Calculated properties

DFT-PBEsol gives Pb2TiTaO6 (P4/mmm) a density of 9.658 g/cm³, a mean NN distance of 2.135 Å, an a of 3.989 Å, a cell length c of 7.988 Å and an average distance from the Ti site to its 6 nearest neighbors of 1.995 Å.
DFT-PBEsol gives CSi5 (#164) a density of 2.553 g/cm³, a mean NN distance of 2.125 Å, an a of 3.556 Å, a cell length c of 18.10 Å and an average distance from the C site to its 4 nearest neighbors of 2.072 Å.
DFT-PBEsol gives LuSi2TaO8 (#119) a density of 6.924 g/cm³, a mean NN distance of 1.715 Å, an a of 6.613 Å, a cell length c of 5.923 Å and an average distance from the Lu site to its 8 nearest neighbors of 2.250 Å.
DFT-PBEsol predicts that Li2VNbO6 (#38) has a density of 3.240 g/cm³, a mean NN distance of 1.816 Å, an a of 5.431 Å, a b-axis lattice constant of 6.422 Å, a cell length c of 7.458 Å and an average distance from the V site to its 5 nearest neighbors of 1.817 Å.
DFT-r2SCAN predicts that ScNbC2 (#123) has a density of 5.753 g/cm³, a mean NN distance of 2.251 Å, an a of 3.222 Å, a cell length c of 4.501 Å and an average distance from the C site to its 2 nearest neighbors of 2.251 Å.
DFT-PBEsol predicts that La3ScC (#221) has a density of 5.614 g/cm³, a mean NN distance of 2.812 Å, an a of 5.194 Å and an average distance from the Sc site to its 12 nearest neighbors of 3.673 Å.
DFT-r2SCAN predicts that fluorite-type lutetium dihydride (#225) (+0.75% equibiaxial strain in (110)) has a density of 9.338 g/cm³, a mean NN distance of 2.166 Å, a minimum first-shell distance around Lu of 2.166 Å, a maximum distance from Lu to its first-shell neighbors of 2.174 Å and an out-of-plane strain normal to (110) of -0.355 %. Experiment gives unstrained LuH2 (fluorite, Fm-3m) a density of 9.22 g/cm³.
DFT-r2SCAN gives NbW7 (#65) a density of 17.77 g/cm³, a mean NN distance of 2.738 Å, an a of 3.179 Å, a b-axis lattice constant of 4.496 Å, a cell length c of 18.04 Å and an average distance from the Nb site to its 8 nearest neighbors of 2.786 Å.
DFT-PBE gives AgGaAsCl (#24) a density of 4.539 g/cm³, a mean NN distance of 2.465 Å, an a of 6.059 Å, a b-axis lattice constant of 6.486 Å and an average distance from the Ag site to its 4 nearest neighbors of 2.783 Å.
DFT-PBEsol predicts that HgAuAlO4 (#160) has a density of 9.225 g/cm³, a mean NN distance of 2.011 Å, an a of 3.335 Å, a cell length c of 27.38 Å and an average distance from the Hg site to its 4 nearest neighbors of 2.251 Å.
rev-vdW-DF2 gives 6H-SiC (P63mc) (started as P63mc (form 1)) a density of 3.187 g/cm³, a mean NN distance of 1.892 Å, an a of 3.090 Å, a cell length c of 15.16 Å and a shortest distance between silicon and a neighbouring atom of 1.891 Å. As measured, it has a density of 3.21 g/cm³ (6H) and a = 3.073, c = 15.08 Å (α, hexagonal).
DFT-PBEsol predicts that AlInO3 (#194) has a density of 5.767 g/cm³, a mean NN distance of 1.940 Å, an a of 3.256 Å, a cell length c of 11.91 Å and an average distance from the Al site to its 5 nearest neighbors of 1.881 Å.